First-principles data

crystal  case  theory  remark  core-level Mo 3d5/2 binding energy (from the Fermi level, calibrated to one measured line) [eV]  core-level Mo 3d5/2 binding-energy shift (relative to the substrate's own line) [eV]
Mo(110)-(2×1) with 0.5 ML of O in threefold hollow sites  surface Mo atom (bonded to O and 10 Mo, and to I of the adsorbate; 1.1 Å below the adsorbate-free surface's top heavy atom; one of 4 alike) beside reacted SiH2I2 (split into SiH2 (on O) and 2 × I (on Mo)), coverage 0.89 per nm²  PBEsol ΔSCF on r2SCAN+rVV10 geometries  its lab check passed, but had no case like this; other products may be lower  228.04  0.14